DFT results

Calculations on HfZr3Pd2 (P4mm) with HSE06 hybrid DFT yield a calculated band gap of 0.0 eV.
With r2SCAN meta-GGA, we obtain for a substitutional Hg impurity at the Ag site (5-fold site) in Ag₆SiSO₈ (I4₁/amd, tetragonal) (1 in every 12 substituted) a lattice constant a of 6.954 Å, a lattice constant c of 18.15 Å, a mean distance from the doped site to its 2 nearest neighbours of 2.254 Å and a change in volume per atom of 1.141 %.
Calculations on a (112̄0)-oriented surface of AlB2-type ScZn₂ (6.4 Å thick) with HSE06 hybrid DFT yield a density of states within about 0.2 eV of the Fermi level of 0.699 states/eV per atom.
Calculations on Si substituting for Ga in InGa2As2Sb (I-4m2) (1 in 10) with HSE06 hybrid DFT yield a calculated widest gap near the Fermi level of 0.248 eV and a calculated gap between filled and empty levels of 0.000 eV.
With r²SCAN+SOC, we obtain for the (11-20) surface of AgGaTe2 (R3m) (8.9 Å film) an electron affinity of 4.3 eV.
With HSE06+D3(BJ), we obtain for NpOI (P4/nmm, tetragonal) a largest spin moment on one atom of 3.408 μB.
Calculations on a neutral O vacancy (site 2 of 3) in IrAgBi2O8 (P2/m) (24-atom cell) with vdW-DF2 yield a density of states within about 0.4 eV of the Fermi level of 0.525 states/eV per atom.
With HSE06 hybrid DFT, we obtain for K₂TlVSe₄ (I4̄2m, tetragonal) a calculated smallest direct gap of 2.194 eV.